Calculated properties

formula  system  method  remark  ΔE‡ (forward) [eV]
Si dangling bond back-bonded to three O atoms near the SiO2/Si(110) interface  4.3 Å into the amorphous SiO2 from interface 2, total charge 0, reaction: Si• + H2 → Si-H + H  HISS  one path at one site in one model; the reactants have a lower arrangement; the same calculation in HSE06 missed its lab check  0.24